Computed values

At the optB88-vdW level, a chlorine-on-oxygen substitution (site 1 of 3) in Ca2Co3O8 in No. 12 (site fraction 1/16) shows a density of states within about 0.4 eV of the Fermi level of 0.475 states/eV per atom, a spin polarisation near the Fermi level of -56.38 %, a net spin moment of the cell of 5.039 μB and a largest spin moment on one atom of 0.665 μB.
At the optB86b-vdW level, a selenium-on-oxygen substitution (site 3 of 3) in InNa3O8P2 in No. 12 (site fraction 1/24) (remark: doubtful: it includes the strain energy of another functional's geometry) shows a substitution energy of 4.3 eV.
At the HSE06 hybrid DFT level, the (10-10) surface of SrSiV2O8 in P-3 (9.2 Å film) shows an ionization energy of 9.4 eV.
At the HSE06 hybrid DFT level, a neutral vacancy on the tin sublattice (next to 3 Au and 3 Cu) in Au2CoCuSn4 in No. 156 (32 atoms per supercell, pure elements as reference) (remark: doubtful: it includes the strain energy of another functional's geometry) shows a formation energy of 1.4 eV.